Computed values

formula & symmetry & functional & shear modulus (Hill average) [GPa] & Young's modulus (Hill average) [GPa] & highest zone-centre vibration of the computed cell [cm⁻¹] & Poisson's ratio (Hill average) & longitudinal speed of sound in a polycrystal [km/s] & transverse speed of sound in a polycrystal [km/s] \\
\hline
monoclinic ordered KO3I0.5Cl0.5 & Pm, #6 & MACE-MPA-0 (machine-learned potential) & 7.97 & 20.46 & 902.0 & 0.283 & 3.095 & 1.703 \\